Simulation summary

Compound & Space group & Case & Method & Remark & Formation energy from the elements [eV per atom] \\
\hline
Cu$_{5}$Al$_{4}$ & I4/mmm & - & PET-MAD-S 1.6 (machine-learned potential) & - & -0.2 \\
YMoN3 & P21/m & - & PBEsol & - & -1.0 \\
Ta$_{2}$Nb$_{5}$ & I4/mmm & - & HSE06 & doubtful: it includes the strain energy of another functional's geometry & 0.0 \\
Cd$_{2}$SnGeAs$_{4}$ & I$\bar{4}$2m & - & HSE06 & doubtful: it includes the strain energy of another functional's geometry & -0.1 \\
CaRhBi2 & P4/nmm & - & HSE06 & doubtful: it includes the strain energy of another functional's geometry & -0.6 \\
CsNa$_{2}$TaS$_{4}$ & I$\bar{4}$2m & - & r2SCAN & - & -1.4 \\
Cs$_{2}$MoOF$_{5}$ & I4mm & - & r2SCAN & - & -2.9 \\
VCl$_{3}$ & P$\bar{3}$1m & sheet, 1L nanosheet & LDA & doubtful: it includes the strain energy of another functional's geometry & -1.4 \\